Computed values

Crystal	Space group	Functional	Remark	Energy of formation [eV/atom]	lab value
Ag4 Ca1 Pd2	I4/mmm, No. 139	r2SCAN+SOC	-	-0.24	-
Ag1 Al4 Cu2 Ir1	P3m1, No. 156	r2SCAN+SOC	-	-0.39	-
Bi1 Cl1 S2 Sr1	C2/m, No. 12	SCAN+rVV10	doubtful: it includes the strain energy of another functional's geometry	-1.49	-
ordered Hg0.6Zn0.4S0.8Te0.2	R3m, No. 160	r²SCAN	-	-0.44	-
NbCoSn	F-43m	HSE	-	-0.22	-
Ca1 Cd1 O2	P3121, No. 152	GGA-PBEsol	-	-1.92	-
KLa2RuO6	C2/m	SevenNet-l3i5 (machine-learned potential)	not the ground state	-2.27	-
Ag5 Cr1	Cmmm, No. 65	HSE	-	0.05	-
argentous oxide	Pnma, No. 62	r²SCAN	-	-0.05	Ag2O (Pn-3m): formation enthalpy -31.05 kJ/mol (298.15 K)
Ca1 La2 Mg1	Fm-3m, No. 225	optB88-vdW	-	0.01	-
Ge1 I1 K1 O6	P312, No. 149	WC	-	-1.01	-
Mg3ZnO4	C2/m	r²SCAN	-	-2.67	-
La1 Si1 Zn1	I41md, No. 109	rVV10	-	-0.59	-
Br6 Ca1 Sr2	R-3m, No. 166	rVV10	-	-2.37	-
Ag3 Cu2 La1	P6/mmm, No. 191	BLYP	-	-0.17	-
Cu2 Ga1 Sr1	R-3m, No. 166	HSE	doubtful: it includes the strain energy of another functional's geometry	-0.26	-
Ca4 Po3 S1	Pm-3m, No. 221	GGA-PBEsol	-	-1.48	-
MgSnP2O8	C2/m	WC	doubtful: it includes the strain energy of another functional's geometry	-2.17	-
Be4CdZn3Te8	P3m1	GGA-PBEsol	-	-0.32	-
Bi2AsSe2	C2/m	SevenNet-l3i5 (machine-learned potential)	-	-0.23	-
C40 NbSi2	P6222	r²SCAN	-	-0.54	formation enthalpy -0.4774 eV/atom
Hf1 Pt1 Si1	P63mc, No. 186	SCAN+rVV10	-	-1.22	-
Ca1 Li2 O1 S1	P4/mmm, No. 123	SevenNet-l3i5 (machine-learned potential)	-	-1.90	-
Pt7Zn	Fm-3m	r²SCAN	-	-0.22	-